Q: What does a collision-limit estimate on PBE0-D3(BJ) with Lindemann falloff give for the gas-phase reaction CH2CCHCHCHCCH → CH2CCCHCHCCH + H (remark: not checked against measurements)?
A: The log10 of the upper limit to the rate constant in s⁻¹ at 300 °C in 100 Pa of N₂ is -13.8.

Q: What does a collision-limit estimate on ωB97M(2)//PBE0-D3(BJ) with Lindemann falloff give for the gas-phase reaction Al(CH3)Cl2 → Al(CH3)Cl + Cl (remark: not checked against measurements)?
A: The log10 of the upper limit to the rate constant in s⁻¹ at 300 °C in 100 Pa of N₂ is -28.5.